DFT results

Task: estimate the r²SCAN result for Pt3HfO8 (P2/m, #10).
Answer: shear modulus 50 GPa and Young's modulus 133 GPa

Task: estimate the r²SCAN result for BiMg30O32 (P4/mmm, #123).
Answer: shear modulus 119 GPa and Young's modulus 285 GPa